{"formula": "rhombohedral GeSb₂S₂Te₂", "sg": "R3m", "case": "Sn_{Ge}, 1 in 4", "xc": "rev-vdW-DF2", "computed gap between filled and empty levels [eV]": 0.000}
{"formula": "cubic ordered GaSb₀.₂₅As₀.₇₅", "sg": "P4̄3m", "case": "S_{As}, 8.33% S", "xc": "PBEsol", "computed gap between filled and empty levels [eV]": 0.000}
{"formula": "trigonal Ga₂NAs", "sg": "P3m1", "case": "Va_{N}⁰ (site 2 of 2), 32-atom cell", "xc": "HSE06", "computed gap between filled and empty levels [eV]": 0.000}
{"formula": "Sn3Ge3N8", "sg": "P-6", "case": "neutral N vacancy (next to 2 Ge and 1 Sn), 28-atom cell", "xc": "rVV10", "computed gap between filled and empty levels [eV]": 0.000}